First-principles data

r2SCAN+D3(BJ) run on rhombohedral CaSbO3 (R-3) finished: optical transition energy (median) = 6.603 eV
HLE17 run on tetragonal AlScY2N4 (I-4m2) finished: optical transition energy (median) = 5.383 eV
mBJ run on monoclinic GaAl2InAs2Sb2 (Cm) finished: optical transition energy (median) = 4.065 eV
HSE06+BSE run on Pb2P2O7 (C2/m) finished: optical transition energy (median) = 7.236 eV
BEEF-vdW run on rhombohedral PbGe3Te4 (R3m) finished: optical transition energy (median) = 2.277 eV
LDA run on cubic krypton (Fm-3m), under 8 GPa finished: optical transition energy (median) = 12.02 eV
r2SCAN run on tetragonal Y2S2Te (I4/mmm), cell parameters taken from Bi2S2Te finished: optical transition energy (median) = 4.134 eV
M06 run on tetragonal ScLiK2Br6 (I4/m) finished: optical transition energy (median) = 10.39 eV